amorphous HfO<sub>2</sub> surface with an OH density of 6.7 nm⁻², reaction [C6H6N]* + ZrCl4 → Cl* + [C6H6N]ZrCl3 at a full inhibitor layer of aniline (bound by aniline + OH* → C6H6N* + H2O; 4.2 per nm²), less one molecule per cell,, 10 Pa gas pressure, 1.19 nm² cell / transition-state theory on ωB97M-V//r2SCAN+rVV10 (remark: not checked against measurements; from a constrained structure, not a true saddle; one patch of a glass that a learned potential made; the constraint may raise the top; the products lie above the transition state; with estimated vibrations) / log10 of the rate constant of the reaction from the adsorbed state in s⁻¹ (250 °C) -2.0